Calculated properties

r2SCAN+SOC gives Ta₂RuN₃ [#189] a density of states N(E) averaged over approximately E_F ± 0.2 eV of 0.366 states/eV per atom.
WC gives CoPtCu(110) surface [#99] (film thickness 5.7 Å) a density of states N(E) averaged over approximately E_F ± 0.2 eV of 1.057 states/eV per atom, a spin polarisation near the Fermi level of -49.83 % and a maximum spin magnetic moment on a single atom of 2.006 μB.
vdW-DF3-opt1 predicts that a thin film exposing the (001) face of CaIn₂Ir₄Ge₄ (~13 Å thick, indexed on the ordered crystal's axes) has a density of states N(E) averaged over approximately E_F ± 0.2 eV of 0.430 states/eV per atom.
PBEsol gives a thin film exposing the (112̄0) face of BaCu₂Al (~13 Å thick, indexed on the ordered crystal's axes, outermost Ba replaced by Ca) (remark: doubtful) a density of states N(E) averaged over approximately E_F ± 0.2 eV of 0.728 states/eV per atom.
r2SCAN+SOC gives Zr₂S(112̄0) surface [#164] (film thickness 7.0 Å) a density of states N(E) averaged over approximately E_F ± 0.2 eV of 0.910 states/eV per atom.
SCAN+rVV10 predicts that MgIrGe(100) surface [#129] (film thickness 12.2 Å) has a density of states N(E) averaged over approximately E_F ± 0.2 eV of 0.510 states/eV per atom.
HSE06 gives Zr₂TiSi₂(100) surface [#127] (film thickness 13.6 Å) a density of states N(E) averaged over approximately E_F ± 0.2 eV of 0.653 states/eV per atom.
vdW-DF3-opt2 predicts that BaRuP(101) surface [#129] (film thickness 14.9 Å) has a density of states N(E) averaged over approximately E_F ± 0.2 eV of 0.681 states/eV per atom.
HSE06 predicts that a thin film exposing the (110) face of WIr (parent-cubic {100} orientation, thickness of about 8 Å, with replacement of the outermost iridium by platinum) has a density of states N(E) averaged over approximately E_F ± 0.2 eV of 0.428 states/eV per atom.
HSE12 predicts that ruthenium(VI) oxide(112̄0) surface [#182] (film thickness 11.8 Å) has a density of states N(E) averaged over approximately E_F ± 0.2 eV of 0.197 states/eV per atom.
PBEsol gives Hf₃Zr₃GaBi₂(101̄0) surface [#189] (film thickness 19.7 Å) a density of states N(E) averaged over approximately E_F ± 0.2 eV of 0.768 states/eV per atom.
HSE06 gives ZrAgAl(112̄0) surface [#187] (film thickness 4.5 Å) a density of states N(E) averaged over approximately E_F ± 0.2 eV of 0.874 states/eV per atom.
r2SCAN+D3(BJ)-ATM gives NiAs-type niobium(II) sulfide(101̄0) surface [#194] (film thickness 14.1 Å) a density of states N(E) averaged over approximately E_F ± 0.2 eV of 0.609 states/eV per atom.
HISS predicts that the (10-10) surface of ScS [P63/mmc] (6.1 Å film) has a density of states N(E) averaged over approximately E_F ± 0.2 eV of 0.404 states/eV per atom.
HSE06 gives Ca₂YAg(110) surface [#99] (film thickness 7.7 Å) (remark: doubtful) a density of states N(E) averaged over approximately E_F ± 0.2 eV of 0.836 states/eV per atom.
rVV10 gives a thin film exposing the (101) face of Ag₂Cu₃ (~8 Å thick) a density of states N(E) averaged over approximately E_F ± 0.2 eV of 0.344 states/eV per atom.
PBEsol gives Rh₃Si(101) surface [#140] (film thickness 8.6 Å) a density of states N(E) averaged over approximately E_F ± 0.2 eV of 0.940 states/eV per atom.
r2SCAN gives a thin film exposing the (100) face of BaZn₂Sb₂ (~13 Å thick, indexed on the ordered crystal's axes, outermost Zn replaced by Cu) (remark: doubtful) a density of states N(E) averaged over approximately E_F ± 0.2 eV of 0.272 states/eV per atom.
HSE06 predicts that Au₂CuZn₄ [#166] has a density of states N(E) averaged over approximately E_F ± 0.2 eV of 0.229 states/eV per atom.
HISS predicts that a thin film exposing the (110) face of Ta₃Nb₄Rh (thickness ≈ 9 Å, V substituted for the outermost Nb) has a density of states N(E) averaged over approximately E_F ± 0.2 eV of 0.530 states/eV per atom, a spin polarisation near the Fermi level of 0.75 % and a maximum spin magnetic moment on a single atom of 2.497 μB.
PBEsol predicts that ZrCuSiP(100) surface [#129] (film thickness 5.3 Å) has a density of states N(E) averaged over approximately E_F ± 0.2 eV of 0.738 states/eV per atom.
r2SCAN+SOC predicts that Hf₂ZrNbN₄ [#187] has a density of states N(E) averaged over approximately E_F ± 0.2 eV of 0.356 states/eV per atom.
HSE06 predicts that a thin film exposing the (0001) face of MoRu₂ (thickness ≈ 13 Å, Ni substituted for the outermost Ru) has a density of states N(E) averaged over approximately E_F ± 0.2 eV of 0.586 states/eV per atom.
rev-vdW-DF2 predicts that NbPtPd₄ [#65] has a density of states N(E) averaged over approximately E_F ± 0.2 eV of 0.725 states/eV per atom.
MS-B86bl predicts that YCo₂Si₂(100) surface [#139] (film thickness 3.8 Å) has a density of states N(E) averaged over approximately E_F ± 0.2 eV of 0.882 states/eV per atom.
PBEsol gives the (10-10) surface of CaCu2Si [R-3m] (3.5 Å film) a density of states N(E) averaged over approximately E_F ± 0.2 eV of 0.406 states/eV per atom.
TASK gives Au₄Ag₅(110) surface [#139] (film thickness 6.1 Å) (remark: doubtful: the k-mesh, or the interpolation on it, may be too coarse) a density of states N(E) averaged over approximately E_F ± 0.2 eV of 0.295 states/eV per atom.
vdW-DF3-opt1 gives Ti2Ga3 [P4/m] a density of states N(E) averaged over approximately E_F ± 0.2 eV of 0.549 states/eV per atom.
WC gives the (11-20) surface of Sr2CuGa [R3m] (8.7 Å film) a density of states N(E) averaged over approximately E_F ± 0.2 eV of 0.711 states/eV per atom.
PBEsol predicts that the (11-20) surface of LiYbPb [P-6m2] (7.3 Å film) has a density of states N(E) averaged over approximately E_F ± 0.2 eV of 3.599 states/eV per atom.
LDA gives the (11-20) surface of Nb3V4Sn2 [P-3m1] (4.5 Å film) a density of states N(E) averaged over approximately E_F ± 0.2 eV of 1.242 states/eV per atom.
PBEsol+SOC predicts that EuRhSi₃ [#107] has a density of states N(E) averaged over approximately E_F ± 0.2 eV of 0.966 states/eV per atom, a maximum spin magnetic moment on a single atom of 6.364 μB and a largest single-atom μ_orb (magnitude) of 0.450 μB.